AlN(0001) with θ(NH2) = 0.75 and θ(NH3) = 0.25 per top-layer Al atom, reaction N-H* + HfCpCl3 → N-Hf(C5H5)Cl2* + HCl (HfCpCl3 = trichloro(cyclopentadienyl)hafnium), 1.00 nm² cell by ωB97M-V//r2SCAN+rVV10 (remark: not checked against measurements; the adsorbed by-product has given its proton to another atom; the polar slab has an unscreened field) → final-state energy with products adsorbed, relative to reactants at infinite separation -0.05 eV, product desorption energy -0.10 eV